Simulation summary

Q: What does DFT (LDA) give for MnFePtAl (F-43m)?
A: The density of states within about 0.2 eV of the Fermi level is 0.601 states/eV per atom, the mean Fermi velocity is 1.497 10⁵ m/s, the spin polarisation near the Fermi level is 87.10 % and the largest spin moment on one atom is 2.900 μB.

Task: estimate the DFT-HSE06 result for BaRh$_2$In intermetallic (R$\bar{3}$m).
Answer: calculated band gap 0.00 eV

Task: estimate the PET-OMAD-S (machine-learned potential) result for MgPb3Sn2S6 (P3m1).
Answer: elastic constant C44 46.70 GPa, Poisson's ratio (Hill average) 0.292, longitudinal speed of sound in a polycrystal 3.893 km/s, transverse speed of sound in a polycrystal 2.110 km/s and elastic Debye temperature 244.4 K

Q: What does DFT-HSE06 give for K$_2$Li$_2$SeTe (P4mm) (remark: doubtful)?
A: The hole mass (harmonic mean over directions) is 0.734 m_e.

Q: What does DFT-PBEsol give for LiTi$_2$Ir$_3$ intermetallic (P4/mmm)?
A: The formation energy is -0.73 eV/atom.

Q: What does DFT-r2SCAN give for scandium indium nitride (Sc$_3$InN$_4$) (I4/mmm)?
A: The volume is 11.7 Å³/atom.

Q: What does r2SCAN+D3(BJ)-ATM give for CsRbGeBr4 (I4mm) (+1% biaxial strain in the (110) plane)?
A: The energy relative to the unstrained cell is 0.755 meV/atom and the mean in-plane stress, positive in tension is 0.319 GPa.

Task: estimate the PET-MAD-S 1.6 (machine-learned potential) result for Pb4CdSnTe6 (P-3m1).
Answer: bulk modulus 40 GPa

Task: estimate the DFT-HSE06 result for CuGa$_2$PSe$_2$ (I$\bar{4}$m2).
Answer: volume 21.5 Å³/atom

Task: estimate the DFT-HSE06 result for yttrium scandium indium nitride (YSc$_2$InN$_4$) (Pmmm).
Answer: calculated band gap 1.72 eV

Task: estimate the DFT-HSE06 result for NiAu$_3$ intermetallic (P4/mmm) (-1.5% biaxial strain parallel to (001)) (remark: without LO-TO splitting).
Answer: highest zone-center phonon 211 cm-1

Task: estimate the DFT-PBEsol result for SrGeV$_2$O$_8$ (P$\bar{3}$) (remark: doubtful: two programs disagree under PBEsol).
Answer: Poisson's ratio (Hill average) 0.160

Q: What does DFT-HSE06 give for Pt5CdP (P4/mmm) (remark: without LO-TO splitting)?
A: The highest zone-center phonon is 329 cm-1.

Task: estimate the DFT-PBEsol result for titanium tantalum aluminum nitride (Ti$_3$TaAl$_2$N$_2$) (P3m1) (remark: without LO-TO splitting).
Answer: highest zone-center phonon 610 cm-1

Q: What does DFT-HSE06 give for LiSnNO (R3m) (on the lattice of LiGeNO)?
A: The calculated smallest direct gap is 2.944 eV.

Q: What does DFT-PBEsol give for hafnium tin oxide (Hf$_3$SnO$_8$) (I$\bar{4}$2m)?
A: The mean electronic relative permittivity is 5.154, the long-wavelength refractive index (mean over directions) is 2.270 and the birefringence (extraordinary less ordinary index) is -0.100.

Q: What does DFT-PBEsol give for calcium indium telluride (CaIn$_2$Te$_4$) (I$\bar{4}$) (remark: without LO-TO splitting)?
A: The highest zone-center phonon is 178 cm-1.

Task: estimate the r2SCAN+rVV10 result for lithium hexafluorogermanate (P$\bar{3}$1m).
Answer: calculated band gap 7.42 eV

Task: estimate the DFT-HSE06 result for HfNb$_5$C$_3$N$_3$ (P3m1).
Answer: calculated band gap 0.00 eV

Task: estimate the DFT-r2SCAN result for double perovskite Ba$_2$LuSbO$_6$.
Answer: density 7.574 g/cm³, mean distance to the nearest neighbour 2.206 Å, lattice constant a 8.365 Å and mean distance from the Sb site to its 6 nearest neighbours 1.993 Å

Task: estimate the DFT-PBEsol result for Ta2V2CN (P3m1).
Answer: elastic constant C33 467.8 GPa, elastic constant C44 102.0 GPa, Drude plasma energy (mean over directions) 4.168 eV, Drude plasma energy (in the basal plane) 4.072 eV, Drude plasma energy (along c) 4.353 eV and resistivity times mean free path, ρλ (mean over directions) 12.36 10⁻¹⁶ Ω m²

Task: estimate the DFT-PBEsol result for TiTaNbIr intermetallic (F$\bar{4}$3m) (-0.5% biaxial strain parallel to (001)) (remark: without LO-TO splitting).
Answer: highest zone-center phonon 265 cm-1

Task: estimate the DFT-HSE06 result for NaAuBaTeSe (P2) (uniaxial strain ε = -2.4% along [010]).
Answer: calculated band gap 2.75 eV

Q: What does r2SCAN+D3(BJ) give for BiSb3S4Te2 (Cm) (-2% uniaxial strain along [010])?
A: The volume is 27.3 Å³/atom.